First-principles data

Sc on Si's site next to interstitial F in 4H-SiC (P63mc) (4H polytype, charge +1, spin 1/2, on the quasi-cubic site of Si, about Cs symmetry) was studied in HSE06, where its net spin on all the C atoms equals 0.86 electrons, its net spin on all the F atoms equals 0.02 electrons, its net spin on all the Sc atoms equals 0.09 electrons and its net spin on all the Si atoms equals 0.03 electrons.
Within HSE06, a substitutional hafnium atom in C (Fd-3m) (defect charge -1, total spin 1/2, point symmetry close to D2d) is found to have a net spin on all the C atoms of 0.59 electrons and a net spin on all the Hf atoms of 0.41 electrons.
C on O's site next to interstitial Cu in monoclinic HfO2 (P21/c) (charge 0, spin 1/2, on the O site with 4 Hf at a mean 2.20 Å, about C1 symmetry) was studied in r2SCAN on HSE06 geometries, where its net spin on all the C atoms equals 0.60 electrons, its net spin on all the Cu atoms equals 0.12 electrons, its net spin on all the Hf atoms equals 0.10 electrons and its net spin on all the O atoms equals 0.18 electrons.
The complex formed by a sodium interstitial defect and oxygen-site carbon in quartz (SiO2) (P3221) (q = 0, S = 1/2, approximately C1 symmetry) was studied in HSE06, where its net spin on all the C atoms equals 0.82 electrons, its net spin on all the Na atoms equals 0.00 electrons, its net spin on all the O atoms equals 0.13 electrons and its net spin on all the Si atoms equals 0.05 electrons.
Within PBEsol on HSE06 geometries, the complex formed by silicon-site phosphorus and nitrogen-site carbon in sinoite (Si2N2O) (q = -1, S = 1/2, approximately C1 symmetry) (remark: this charge is never the stable one) is found to have a net spin on all the C atoms of 0.02 electrons, a net spin on all the N atoms of 0.29 electrons, a net spin on all the O atoms of 0.18 electrons, a net spin on all the P atoms of 0.42 electrons and a net spin on all the Si atoms of 0.09 electrons.
The complex formed by zirconium-site germanium and oxygen-site carbon in monoclinic ZrO2 (q = -1, S = 1/2, 4-fold coordinated O site with a mean Zr–O distance of 2.21 Å, approximate C1 symmetry) was studied in DD-PBE0 on HSE06 geometries (remark: this charge is never the stable one), where its net spin on all the C atoms equals 0.73 electrons, its net spin on all the Ge atoms equals 0.00 electrons, its net spin on all the O atoms equals 0.17 electrons and its net spin on all the Zr atoms equals 0.10 electrons.
Within r2SCAN on HSE06 geometries, a carbon-vacancy complex in Ge (S = 1/2 center of roughly Cs symmetry in charge state -1, lattice constants from experiment) (remark: sensitive to the k-mesh) is found to have a net spin on all the C atoms of 0.58 electrons and a net spin on all the Ge atoms of 0.42 electrons.
Oxygen-site carbon in rutile SnO2 (q = +3, S = 1/2, approximately C1 symmetry) was studied in DD-PBE0 on HSE06 geometries (remark: this charge is never the stable one; a lower, rearranged state exists), where its net spin on all the C atoms equals 0.49 electrons, its net spin on all the O atoms equals 0.38 electrons and its net spin on all the Sn atoms equals 0.13 electrons.